r2SCAN+rVV10 predicts that monoclinic Ba3As2S8 (P2_1/c) has an electrons per atom (filled shells, Ba 5p) of 6.0, a band centre from the valence band top (filled shells, Ba 5p) of -12.02 eV, an electrons per atom (filled shells, As 4s) of 1.4, a band centre from the valence band top (filled shells, As 4s) of -12.84 eV, an electrons per atom (filled shells, As 4p) of 2.8 and an electrons per atom (filled shells, S 3p) of 4.8.
r²SCAN gives monoclinic MgSnGeO5 (C2/c) an electrons per atom (filled shells, Sn 5s) of 0.6, a band centre from the valence band top (filled shells, Sn 5s) of -6.66 eV, an electrons per atom (filled shells, Sn 5p) of 0.9, a band centre from the valence band top (filled shells, Sn 5p) of -4.03 eV, an electrons per atom (filled shells, Ge 4s) of 0.5 and a band centre from the valence band top (filled shells, Ge 4s) of -7.31 eV.
r2SCAN+rVV10 gives orthorhombic SrYCuTe3 (Pnma) an electrons per atom (filled shells, Y 4d) of 2.0, an electrons per atom (filled shells, Cu 3d) of 9.8, a band centre from the valence band top (filled shells, Cu 3d) of -2.23 eV, an electrons per atom (filled shells, Te 5s) of 1.8, a band centre from the valence band top (filled shells, Te 5s) of -11.09 eV and an electrons per atom (filled shells, Te 5p) of 4.9.
r2SCAN+rVV10 predicts that CsTlPuSe3 (P21/m) has an electrons per atom (filled shells, Cs 5p) of 5.9, a band centre from the valence band top (filled shells, Cs 5p) of -8.40 eV, an electrons per atom (filled shells, Tl 6s) of 1.8, a band centre from the valence band top (filled shells, Tl 6s) of -4.08 eV, an electrons per atom (filled shells, Tl 6p) of 1.1 and an electrons per atom (filled shells, Pu 6d) of 2.3.